Computed values

tetragonal GaZn3Ag12 (space group P4/mmm), neutral Ag-site vacancy (V_Ag) (site 1 of 5), 32-atom host supercell; optPBE-vdW; mean density of states in a window of roughly ±0.4 eV centred on E_F 0.282 states/eV per atom
triclinic ScSeS (space group P-1), (010) face, 9.6-Å-thick slab; DFT (PBEsol); E_vac − E_CBM 4.21 eV
tetragonal Al2MgSe4 (space group I-4), Sb on the Se site (Sb_Se), 1 out of 20; EV93; total magnetic moment per cell 0.994 μ_B; highest spin magnetic moment among all atomic sites 0.323 μ_B
V3W3Mo2 (space group Immm), (100) surface, 4.6 Å film; hybrid DFT (HSE06) (remark: doubtful: it includes the strain energy of another functional's geometry); surface energy γ 3.79 J m⁻²